First-principles data

H-covered Si(001)-2×1, strained by +3.0% in its plane, reaction PH3(g) + H* → PH2* + H2(g) (exchange with a surface group; the two bonds swap partners) at a surface Si atom, 2.51 nm² cell by ωB97M-V//r2SCAN+rVV10 with a CCSD(T) cluster correction (remark: not checked against measurements) -> pre-reaction adsorption energy, negative when bound -0.32 eV, overall reaction energy, from separated reactants to separated products -0.23 eV, energy of the adsorbed products relative to the separated reactants, before desorption -0.27 eV, product desorption energy 0.04 eV
hydroxylated α-cristobalite SiO$_2$(101) with 4.9 single silanols per nm², reaction O-H* + InMe3 → O-InMe2* + CH4 (first ligand exchange), periodic surface cell, 1.63 nm² by RPBE//r2SCAN+rVV10 (remark: not checked against measurements) -> pre-reaction adsorption energy, negative when bound 0.04 eV, overall reaction energy, from separated reactants to separated products -1.14 eV, energy of the adsorbed products relative to the separated reactants, before desorption -1.05 eV, product desorption energy -0.09 eV